trigonal Nb₄Ta₃Mo₂ (space group P-3m1, no. 164) (at 4 GPa) was studied in HSE06 hybrid DFT (remark: doubtful), where its electronic DOS in a window of about ±0.2 eV centered on the Fermi energy equals 0.831 states/eV per atom.

tetragonal NbIr₂Co (space group P4/mmm, no. 123) was studied in r2SCAN meta-GGA, where its electronic DOS in a window of about ±0.2 eV centered on the Fermi energy equals 0.449 states/eV per atom, its average vF equals 5.171 10⁵ m/s, its modulus of rigidity (Hill average) equals 183.9 GPa, its aggregate Young's modulus Y (VRH) equals 460.1 GPa, its single-crystal elastic constant C11 equals 497.8 GPa and its single-crystal elastic constant C12 equals 198.1 GPa.

Within HSE06 hybrid DFT, orthorhombic Sr₄AuZn₃ (space group Pmm2, no. 25) (-3% biaxial strain in the (001) plane) is found to have an electronic DOS in a window of about ±0.2 eV centered on the Fermi energy of 0.673 states/eV per atom and a mean in-plane stress σ∥ (positive = tensile) of -1.230 GPa.

Al4N2AsSb (space group Pmm2) (+1% biaxial strain in the (100) plane) was studied in DFT (PBEsol), where its electronic DOS in a window of about ±0.2 eV centered on the Fermi energy equals 0.229 states/eV per atom.

Within TASK, trigonal HfTa₂S₂Se₄ (space group P3m1, no. 156) (+3% biaxial strain in the (0001) plane) is found to have an electronic DOS in a window of about ±0.2 eV centered on the Fermi energy of 0.560 states/eV per atom.

Within PBEsol+SOC, trigonal Ce₂GeCl₂ (space group P-3m1, no. 164) (at 2 GPa) is found to have an electronic DOS in a window of about ±0.2 eV centered on the Fermi energy of 2.980 states/eV per atom, a largest local magnetic moment (spin contribution) of 0.752 Bohr magnetons and a maximum absolute site-resolved orbital moment m_orb of 0.691 Bohr magnetons.

Within vdW-DF2, Ti2PdNi3Al2 (space group P3m1) is found to have an electronic DOS in a window of about ±0.2 eV centered on the Fermi energy of 0.752 states/eV per atom.

Within DFT (PBEsol), tetragonal CrMoO₆ (space group P4/mmm, no. 123) is found to have an electronic DOS in a window of about ±0.2 eV centered on the Fermi energy of 0.487 states/eV per atom.

Within HSE06 hybrid DFT, rhombohedral Sc₄CoAg₂Ga (space group R-3m, no. 166) is found to have an electronic DOS in a window of about ±0.2 eV centered on the Fermi energy of 0.518 states/eV per atom.

Within r2SCAN meta-GGA, rhombohedral IrRu₆ (space group R-3m, no. 166) is found to have an electronic DOS in a window of about ±0.2 eV centered on the Fermi energy of 0.998 states/eV per atom.

CoPdHf3Si4 (space group Cm) was studied in HSE06 hybrid DFT, where its electronic DOS in a window of about ±0.2 eV centered on the Fermi energy equals 0.328 states/eV per atom.

tetragonal AgCu₂I₄ (space group P-42m, no. 111) (at 1 GPa) was studied in GFN1-xTB (tight binding), where its electronic DOS in a window of about ±0.2 eV centered on the Fermi energy equals 1.062 states/eV per atom.